DFT results

Within DFT-HSE06, the Cu–N complex (Cu$_{i}$–N$_{O}$) in corundum (Al$_2$O$_3$) (charge +2, spin 1, about C1 symmetry, nucleus: Cu with 5 O at 1.93 to 2.01 Å, 1 N at 1.94 Å and 2 Al at 2.26 to 2.28 Å, part of the defect and with the most spin) (remark: transition-metal guests' couplings missed their lab check; the orbital term is left out, and may be large) is found to have an anisotropic part (A∥ − A$_{iso}$)/2 of the ⁶³Cu hyperfine interaction of -50.1 MHz.
Within PBEsol on HSE06 geometries, C on O's site next to interstitial Cu in monoclinic HfO2 (space group P21/c) (charge 0, spin 1/2, on the O site with 4 Hf at a mean 2.20 Å, about C1 symmetry, nucleus: Cu with 1 C at 1.87 Å, 2 O at 1.91 to 1.98 Å and 3 Hf at 2.59 to 2.72 Å, part of the defect, 1.87 Å from the atom with the most spin) (remark: transition-metal guests' couplings missed their lab check; the orbital term is left out, and may be large) is found to have an anisotropic part (A∥ − A$_{iso}$)/2 of the ⁶³Cu hyperfine interaction of -48.4 MHz.